With r2SCANh, we obtain for La8PdTa6TeO32 (P1) a magnetic moment of 0.00 μB/atom.
Calculations on CoTa2F12·2H2O (P-1) with r2SCAN+U+rVV10 (remark: the magnetic order is undecided) yield a magnetic moment of 0.14 μB/atom.
With DFT-r2SCAN, we obtain for the (1 0 1) surface of intermetallic Cu2Au5 (C2/c, no. 15) a surface energy of 1.04 J/m2.
Calculations on YIr4B4 (P42/n) (no spin) with DFT-r2SCAN yield a volume of 12.7 Å³/atom.
With r2SCAN+rVV10, we obtain for intermetallic Co3CuGa4 (P4/mmm, no. 123) a ΔEf of -0.16 eV/atom.
With DFT-r2SCAN, we obtain for Mo2Zn3Ge (P4132) a volume of 14.0 Å³/atom.
With DFT-HSE06, we obtain for Zr2GeSeS4 (R3m, no. 160) a magnetic moment of 0.00 μB/atom.
With DFT-r2SCAN, we obtain for ordered V3Ge0.5Si0.5 (Pm-3, no. 200) a G-modulus of 84 GPa and a modulus of elasticity of 222 GPa.
Calculations on Cu3Ge2Nb2O12 (P1) with r2SCAN+U yield a bulk elastic modulus of 112 GPa.
Calculations on CsTi4Ru4Os6Al4As2 (I4/mmm) with DFT-r2SCAN yield a volume of 16.8 Å³/atom.
With DFT-HSE06, we obtain for promethium scandium oxide (PmScO3) (Pnma, no. 62) (remark: 4f levels left out) a calculated energy gap of 6.20 eV.
Calculations on ordered NiGa0.5Al0.5 (P4/mmm, no. 123) with DFT-PBEsol yield a theoretical density of 7.54 g/cm³ and a density of states at the Fermi level of 0.41 per eV per atom.
Calculations on intermetallic LaThRu2 (Pmmn, no. 59) with DFT-r2SCAN yield a theoretical density of 10.51 g/cm³, an energy relative to competing phases of 80 meV per atom, an E_coh of 5.93 eV/atom and a density of states at the Fermi level of 0.73 per eV per atom.
Calculations on copper magnesium zinc telluride (Cu2Mg10Zn13Te24) (Pm, no. 6) with DFT-r2SCAN yield a G-modulus of 19 GPa and a modulus of elasticity of 51 GPa.
With DFT-HSE06, we obtain for Na2Pb2S3O12 (I213, no. 199) a calculated lowest direct bandgap of 6.01 eV.
Calculations on Ni2GeSb (P-6m2) with DFT-r2SCAN yield a bulk elastic modulus of 139 GPa.
Calculations on CuHgAlSe3 (C2221) with DFT-HSE06 yield a calculated lowest direct bandgap of 1.23 eV.
With DFT-r2SCAN, we obtain for the (3 1 -4) surface of Al2GeO5 (C2/c, no. 15) a surface energy of 1.55 J/m2.
With DFT-PBEsol, we obtain for intermetallic Mg2Zr (P-3m1, no. 164) a G-modulus of 18 GPa and a modulus of elasticity of 48 GPa.
Calculations on CsK6Lu7Hf5O24 (C2/m) with DFT-r2SCAN yield a bulk elastic modulus of 58 GPa.
With DFT-r2SCAN, we obtain for CaMgS2 (I41/amd) a volume of 20.5 Å³/atom.
Calculations on PbGe5O12 (P-31m, no. 162) with DFT-r2SCAN yield a calculated energy gap of 1.04 eV.
Calculations on Rb6Al3H4F11 (Pmmm) with DFT-r2SCAN yield a ΔEf of -2.65 eV/atom.
Calculations on CdOHF (P212121, no. 19) with r2SCAN+rVV10 yield a theoretical density of 5.45 g/cm³, an energy relative to competing phases of -33 meV per atom and an E_coh of 3.58 eV/atom.
Calculations on the (1 0 1) surface of calcium lutetium oxide (Ca3Lu4O9) (C2/m, no. 12) with DFT-r2SCAN (remark: may be polar) yield a surface energy of 1.53 J/m2.
Calculations on lutetium zinc selenide (Lu2ZnSe4) (P63mc, no. 186) with r2SCAN+rVV10 yield a G-modulus of 29 GPa and a modulus of elasticity of 75 GPa.
With DFT-r2SCAN, we obtain for Fe5Mn3VMg6H30 (P1, no. 1) a ΔEf of -0.22 eV/atom.
Calculations on the (1 0 5) surface of actinium tin germanide (AcSnGe) (Imma, no. 74) with DFT-r2SCAN yield an E_vac − EF of 3.57 eV.
With DFT-r2SCAN, we obtain for rhodium copper hydride (RhCu3H) (P3m1, no. 156) a bulk elastic modulus of 174 GPa.
With DFT-r2SCAN, we obtain for intermetallic Ni3CuGa3Al (R3, no. 146) a G-modulus of 69 GPa and a modulus of elasticity of 182 GPa.
Calculations on intermetallic Li4Ir3Al5 (Imm2, no. 44) with DFT-r2SCAN yield a G-modulus of 60 GPa and a modulus of elasticity of 155 GPa.
Calculations on Cr23C6-type Fe23B6 with DFT-r2SCAN yield a ΔEf of -0.12 eV/atom.